{"formula": "(010)-oriented monoclinic Al₂InGa₂P₃As₂ surface", "sg": "Cm", "case": "film thickness 6.0 Å", "xc": "DFT (PBE)", "electron affinity (EA) [eV]": 4.82}
{"formula": "(001)-oriented orthorhombic TiO₂ surface", "sg": "Pnma", "case": "film thickness 18.1 Å", "xc": "rSCAN", "electron affinity (EA) [eV]": 3.95, "measured": "TiO2 (phase not stated): electron affinity = 4 eV"}
{"formula": "(110)-oriented zinc-blende AlAs surface", "case": "film thickness 18.2 Å", "xc": "HSE06@PBE", "electron affinity (EA) [eV]": 4.11, "measured": "AlAs (F-43m): electron affinity = 3.5 eV (approximate value)"}
{"formula": "periclase (MgO)", "case": "(110) facet, film thickness 10.5 Å", "xc": "DFT (PBE)", "electron affinity (EA) [eV]": 2.62, "measured": "MgO (rocksalt, Fm-3m): electron affinity = 0.85 eV (300 K)"}
{"formula": "(110)-oriented tetragonal ordered NaBr₀.₅Cl₀.₅ surface", "sg": "P4/mmm", "case": "film thickness 14.4 Å", "xc": "PBE0@PBE", "electron affinity (EA) [eV]": 1.26}
{"formula": "(100)-oriented orthorhombic HgZn₂SeTe₂ surface", "sg": "Imm2", "case": "film thickness 6.4 Å", "xc": "HSE06@PBE", "electron affinity (EA) [eV]": 3.64}
{"formula": "(010)-oriented monoclinic InAl₂GaAs₃Sb surface", "sg": "Cm", "case": "film thickness 6.2 Å", "xc": "DFT-LDA", "electron affinity (EA) [eV]": 4.85}
{"formula": "(010)-oriented monoclinic Sc₂TiSiO₇ surface", "sg": "Cm", "case": "film thickness 13.0 Å", "xc": "DFT (PBE)", "electron affinity (EA) [eV]": 2.52}
{"formula": "CdI2-type SnSe₂", "case": "2D slab, layer count 2", "xc": "r2SCAN+D3(BJ)", "electron affinity (EA) [eV]": 5.33, "measured": "SnSe2 (P-3m1): electron affinity = 5.18 eV (n-type)"}
{"formula": "orthorhombic BiSbS₂I₂", "sg": "Pmn2₁", "case": "2D slab, layer count 2", "xc": "PBE+D4", "electron affinity (EA) [eV]": 4.01}
{"formula": "(010)-oriented monoclinic Tl₃AsSe₂S surface", "sg": "Cm", "case": "film thickness 9.6 Å", "xc": "DFT (PBEsol)", "electron affinity (EA) [eV]": 3.60}
{"formula": "fluorite CdF2", "sg": "Fm-3m", "case": "(110) surface, 7.7 Å film", "xc": "DFT (PBE)", "electron affinity (EA) [eV]": 4.68, "measured": "CdF2 (fluorite, Fm-3m): electron affinity = 4 eV (single crystal, photoemission yield)"}
{"formula": "(100)-oriented orthorhombic KAuS surface", "sg": "Cmcm", "case": "film thickness 12.5 Å", "xc": "r2SCAN meta-GGA", "electron affinity (EA) [eV]": 2.18}
{"formula": "trigonal Mg₃ICl₅", "sg": "P31m", "case": "2D slab, layer count 2", "xc": "DFT-LDA", "electron affinity (EA) [eV]": 2.51}
{"formula": "(010)-oriented orthorhombic ordered Ge₀.₅Si₀.₅O₂ surface", "sg": "Cmmm", "case": "film thickness 12.3 Å", "xc": "HSE06@PBE", "electron affinity (EA) [eV]": 4.90}
{"formula": "(100)-oriented tetragonal MgTe₃ surface", "sg": "P-42₁m", "case": "film thickness 7.8 Å", "xc": "RPBE", "remark": "doubtful: the cells may differ in a second way, such as a distortion that only some of them made, so their differences needn't come from the stated change", "electron affinity (EA) [eV]": 4.35}
{"formula": "(001)-oriented monoclinic In₂O₃ surface", "sg": "C2/m", "case": "film thickness 13.2 Å", "xc": "DFT (PBEsol)", "electron affinity (EA) [eV]": 5.81, "measured": "In2O3 (Ia-3): electron affinity = 4.45 eV"}
{"formula": "(110)-oriented zinc-blende Si₀.₅Ge₀.₅ surface", "case": "5.9-Å-thick slab passivated with hydrogen", "xc": "rSCAN", "electron affinity (EA) [eV]": 3.13}
{"formula": "(10-10)-oriented trigonal Sc₂GaN₃ surface", "sg": "P-3m1", "case": "film thickness 8.2 Å", "xc": "DFT (PBE)", "electron affinity (EA) [eV]": 3.44}
{"formula": "rhombohedral Bi2Se3", "sg": "R-3m", "case": "sheet, 1 layer", "xc": "DFT-LDA", "electron affinity (EA) [eV]": 5.38}
{"formula": "BiSbSeTe2", "sg": "Cm", "case": "(010) surface, 8.5 Å film", "xc": "DFT (PBEsol)", "electron affinity (EA) [eV]": 4.30}
{"formula": "HfZr2S6", "sg": "P-3m1", "case": "(11-20) surface, 7.0 Å film", "xc": "HSE06 hybrid DFT", "electron affinity (EA) [eV]": 4.44}
{"formula": "ZrS₂", "case": "neutral S-on-Zr antisite defect in a sheet, simulation box of 36 atoms", "xc": "HSE06 hybrid DFT", "remark": "doubtful", "electron affinity (EA) [eV]": 4.82}
{"formula": "(010)-oriented rhombohedral SnGeSeTe surface", "sg": "R3m", "case": "film thickness 8.4 Å", "xc": "HSE06 hybrid DFT", "electron affinity (EA) [eV]": 3.87}